Calculated properties

## O at the Σ5(001) twist GB in fcc Rh, substituting for Rh, 2.77 solute atoms per nm²
PBEsol + Landauer transport results
remark: the same calculation in r2SCAN missed its lab check on pure metals' clean boundaries; the solute changed the boundary's structure; may not be converged
impurity-induced excess boundary resistance (resistance × area): 0.093 fΩ m²
resistance–area product (RA): 0.514 fΩ m²
mean electron reflection probability: 54.8 %
areal Landauer conductance: 1.067 ×10¹⁵ S/m²

## Zn at the (10-11)[1-210] symmetric tilt grain boundary in hcp Ru, substituting for Ru, 1.52 solute atoms per nm²
r2SCAN + Landauer transport results
remark: this method missed its lab check on pure metals' clean boundaries; may not be converged
impurity-induced excess boundary resistance (resistance × area): 0.178 fΩ m²
resistance–area product (RA): 0.462 fΩ m²
mean electron reflection probability: 42.9 %
areal Landauer conductance: 0.9280 ×10¹⁵ S/m²

## carbon at a Σ3 (110) twist grain boundary in body-centered cubic molybdenum, interstitial, 2.37 solute atoms per nm²
LAK + Landauer transport results
remark: the same calculation in r2SCAN missed its lab check on pure metals' clean boundaries; may not be converged
impurity-induced excess boundary resistance (resistance × area): 0.135 fΩ m²
resistance–area product (RA): 0.926 fΩ m²
mean electron reflection probability: 50.7 %
areal Landauer conductance: 0.5477 ×10¹⁵ S/m²

## fcc Cu Σ5 (210)[001] symmetric tilt grain boundary with Zn segregant, substituting for Cu, 1.17 solute atoms per nm²
r2SCAN + Landauer transport results
remark: this method missed its lab check on pure metals' clean boundaries; may not be converged
impurity-induced excess boundary resistance (resistance × area): -0.010 fΩ m²
resistance–area product (RA): 0.131 fΩ m²
mean electron reflection probability: 13.2 %
areal Landauer conductance: 1.004 ×10¹⁵ S/m²

## Σ5 (310)[001] symmetrical tilt grain boundary of CsCl-type RuAl with interstitial fluorine, 3.55 solute atoms per nm²
PBEsol + Landauer transport results
remark: the same calculation in r2SCAN missed its lab check on pure metals' clean boundaries; may not be converged
impurity-induced excess boundary resistance (resistance × area): -0.23 fΩ m²
resistance–area product (RA): 2.02 fΩ m²
mean electron reflection probability: 72.6 %
areal Landauer conductance: 0.3599 ×10¹⁵ S/m²

## Mn substituting for Ni at the Σ3 (111)[1-10] symmetric tilt grain boundary in CsCl-type NiAl, 1.76 solute atoms per nm²
r2SCAN + Landauer transport results
remark: this method missed its lab check on pure metals' clean boundaries; what a magnetic solute adds depends strongly on the functional; may not be converged
impurity-induced excess boundary resistance (resistance × area): 0.167 fΩ m²
resistance–area product (RA): 0.866 fΩ m²
mean electron reflection probability: 48.3 %
areal Landauer conductance: 0.5581 ×10¹⁵ S/m²

## S impurity at the fcc Ir Σ9 (221)[11̄0] symmetric tilt GB, substituting for Ir, 4.51 solute atoms per nm²
PBEsol with spin–orbit coupling + Landauer transport results
remark: the same calculation in r2SCAN missed its lab check on pure metals' clean boundaries; may not be converged
impurity-induced excess boundary resistance (resistance × area): 0.162 fΩ m²
resistance–area product (RA): 0.833 fΩ m²
mean electron reflection probability: 61.0 %
areal Landauer conductance: 0.7313 ×10¹⁵ S/m²